First-principles data

crystal; space group; system; theory; remark; result
monoclinic MnFe3(010) surface; C2/m; t_film = 4.8 Å; MEAM (force field); -; surface energy 2.08 J/m²
B20 RuGe(001) surface; -; t_film = 4.8 Å; DFT (PBE); -; work function 4.62 eV
monoclinic ordered Sn0.5Ge1.5SiN4; Pm; Si(i)^× defect, 28-atom host supercell, chemical potentials taken from the elemental phases; DFT-LDA; doubtful; formation energy 2.82 eV
trigonal ordered In0.75Ga0.25Se0.75S0.25; P3m1; Cd(Ga) defect, 1 out of 4; PBE+D3(BJ); doubtful: the moment doesn't fit the electron count, so bands are partly filled on this k-mesh; "net spin moment of the cell 0.553 μB; largest spin moment on one atom 0.056 μB"
CaLaIn2; I4/mmm; -; DFT (PBEsol); -; formation energy -0.54 eV per atom
ordered FeSe0.25S0.75; -; isolated sheet; DFT-LDA; doubtful: the cell and its end members may not have kept one structure; energy of mixing from FeS and FeSe as such sheets -4.851 meV/atom
Zr2SnPtS8; C2/m; sheet, 1 layer; PBE+D3(BJ); -; electron affinity 5.36 eV
monoclinic Sn2GeS2Se4; Cm; isolated sheet, 2-layer-thick film; PBE+D3(BJ); doubtful: the gap is so narrow that the bands may be inverted; electron effective mass 0.33 electron masses
trigonal ordered Hg0.5Zn0.5Se0.5Te0.5(11-20) surface; P3m1; t_film = 4.3 Å; vdW-DF-cx; -; ionization energy 5.71 eV
moncheite (PtTe2); -; -; r2SCAN+rVV10; doubtful; density of states within about 0.4 eV of the Fermi level 0.348 states/eV per atom
orthorhombic BeCd2SSe2(010) surface; Imm2; t_film = 12.3 Å; HSE06@PBE; -; ionization energy 6.00 eV
rhombohedral Bi(0001) surface; R-3m; t_film = 3.9 Å; DFT (PBE); -; ionization energy 4.23 eV